Task: estimate the DFT-HSE06 result for a Si dangling bond (backed by two Si and one Ge) with added F near the interface of nitrided SiO2 on Si0.75Ge0.25(110) strained to Si (at a depth of 0.7 Å in the Si0.75Ge0.25 from interface 1) (remark: one site in one model; shallow levels aren't counted; a lower structure may be missing).
Answer: q (E_VBM ≤ E_F ≤ E_CBM, Si0.75Ge0.25) 0.00 e